- NbWSSe3 (P3m1, #156), iodine incorporated on the selenium sublattice (I_Se) (site 1 of 3), 1 in every 12 substituted: PET-OMAD-S (machine-learned potential) (remark: doubtful: it includes the strain energy of another functional's geometry) ΔE_sub 0.3 eV
- SiGe (P-3m1, #164), gallium incorporated on the silicon sublattice (Ga_Si) (next to 4 Si), -1.2% biaxial strain in the (0001) plane, 1/16 doping: PBE ΔE_sub 0.2 eV
- TiWTaC3 (I4mm, #107), niobium incorporated on the tantalum sublattice (Nb_Ta), 1 in every 5 substituted: PBE ΔE_sub 0.1 eV
- InGa5P6 (P3m1, #156), cadmium incorporated on the gallium sublattice (Cd_Ga) (site 3 of 5), 1 in every 15 substituted: PBEsol ΔE_sub 1.3 eV
- Ta3Nb (Fm-3m, #225), tungsten incorporated on the tantalum sublattice (W_Ta) (next to 4 Nb and 4 Ta), 1 in every 24 substituted: SCAN (remark: doubtful: it includes the strain energy of another functional's geometry) ΔE_sub -0.2 eV
- In2GaAs2Sb (P3m1, #156), tellurium incorporated on the arsenic sublattice (Te_As) (next to 4 In), 1 in every 8 substituted: LDA ΔE_sub 0.2 eV
- TiTaMo2 (Fm-3m, #225), magnesium incorporated on the titanium sublattice (Mg_Ti), 1 in every 8 substituted: PET-MAD-S 1.6 (machine-learned potential) ΔE_sub 2.1 eV
- In2PSb (R3m, #160), arsenic incorporated on the phosphorus sublattice (As_P), 1 in every 7 substituted: PBEsol (remark: doubtful: it includes the strain energy of another functional's geometry) ΔE_sub 0.0 eV
- BaHg (Pm-3m, #221), aluminum incorporated on the mercury sublattice (Al_Hg), 1 in every 16 substituted: PBE ΔE_sub 1.0 eV
- GeSiO4 (Cmmm, #65), chlorine incorporated on the oxygen sublattice (Cl_O) (next to 1 Ge and 2 Si), 1 in every 16 substituted: PBE ΔE_sub 5.2 eV
- YScInN3 (Imm2, #44), germanium incorporated on the indium sublattice (Ge_In), 1 in every 5 substituted: r2SCAN+rVV10 (remark: doubtful: it includes the strain energy of another functional's geometry) ΔE_sub 1.4 eV
- BFN (P4/mmm, #123), lead incorporated on the barium sublattice (Pb_Ba), 1 in every 6 substituted: r2SCAN+rVV10 (remark: not the ground state; doubtful: it includes the strain energy of another functional's geometry) ΔE_sub 4.3 eV
- Ga2TeSe (P-6m2, #187), bromine incorporated on the tellurium sublattice (Br_Te), 1 in every 8 substituted: SevenNet-0+D3(BJ) (machine-learned potential) ΔE_sub -0.9 eV
- FeNiAs4 (R-3m, #166), cobalt incorporated on the iron sublattice (Co_Fe), 1 in every 4 substituted: PBEsol ΔE_sub -0.3 eV
- SnSi3 (C2/m), Al substituting for Sn, 1 in 8: PBE ΔE_sub -0.5 eV
- yttrium orthoniobate (P2/c, #13), lutetium incorporated on the yttrium sublattice (Lu_Y), 1 in every 4 substituted: r2SCAN (remark: doubtful: it includes the strain energy of another functional's geometry) ΔE_sub -0.1 eV
- NaSnN (P63mc, #186), antimony incorporated on the tin sublattice (Sb_Sn), 1 in every 8 substituted: r2SCAN ΔE_sub 1.2 eV
- Si4C3Ge (P-43m, #215), gallium incorporated on the silicon sublattice (Ga_Si), 1 in every 32 substituted: LDA (remark: doubtful: it includes the strain energy of another functional's geometry) ΔE_sub 1.0 eV
- nickel ditelluride (Pa-3, #205), cobalt incorporated on the nickel sublattice (Co_Ni), 1 in every 8 substituted: PW91 (remark: doubtful: it includes the strain energy of another functional's geometry) ΔE_sub 0.1 eV
- HfTiSi4 (F222), Zr substituting for Hf, 1 in 6: PBE ΔE_sub -0.2 eV
- ScInGa2O6 (R3, #146), cadmium incorporated on the gallium sublattice (Cd_Ga) (site 1 of 2), 1 in every 8 substituted: optB88-vdW (remark: doubtful: it includes the strain energy of another functional's geometry) ΔE_sub 3.5 eV
- Co2NiSi6 (P-3m1, #164), arsenic incorporated on the silicon sublattice (As_Si) (next to 1 Co and 3 Ni), 1 in every 24 substituted: r2SCAN ΔE_sub 1.0 eV
- BaInBO3F2 (P-62c, #190), beryllium incorporated on the boron sublattice (Be_B), 1 in every 6 substituted: SevenNet-0 (machine-learned potential) ΔE_sub 2.4 eV
- NiRu3Al4 (Im-3m), Co substituting for Ni, 1 in 4: PET-OMat-S (machine-learned potential) ΔE_sub 0.5 eV
- Zr6CN3 (R3, #146), sulfur incorporated on the nitrogen sublattice (S_N) (site 1 of 3), 1 in every 9 substituted: PBE ΔE_sub 0.9 eV
- cubic barium tin oxide, indium incorporated on the tin sublattice (In_Sn), 1 in every 8 substituted: WC (remark: doubtful: it includes the strain energy of another functional's geometry) ΔE_sub 1.8 eV
- Ti2Ni2AlSb (R3m), Y substituting for Ti (site 1 of 2), 1 in 8: LDA (remark: doubtful: it includes the strain energy of another functional's geometry) ΔE_sub 0.7 eV
- GaAlInP3 (P3m1), Hg substituting for Al, 1 in 4: r2SCAN ΔE_sub 2.5 eV
- WGeSi (I4mm, #107), arsenic incorporated on the silicon sublattice (As_Si), 1 in every 9 substituted: PBEsol ΔE_sub 1.0 eV
- TiWC2 (R-3m, #166), boron incorporated on the carbon sublattice (B_C), 1 in every 26 substituted: PET-OMat-S (machine-learned potential) ΔE_sub 0.0 eV
- TaTiCN (P4/mmm), Sb substituting for Ti, 1 in 8: PET-OMAD-S (machine-learned potential) ΔE_sub 6.8 eV
- barium calcium tungsten oxide (I4/m, #87), potassium incorporated on the barium sublattice (K_Ba), 1 in every 6 substituted: PBEsol ΔE_sub 4.4 eV